Calculated properties

Calculations on Sb on Si's site with added H near the interface of nitrided SiO2 on the polar faces of 4H-SiC (3.1 Å from interface 1 into the 4H-SiC, Si-face (0001) 4H-SiC in contact with nitrided SiO2) with TASK (remark: one site in one model; its depth differs with its charge; the same calculation in HSE06 missed its lab check) yield an E(+2/0) − EV in terms of the 4H-SiC valence band edge of 0.63 eV.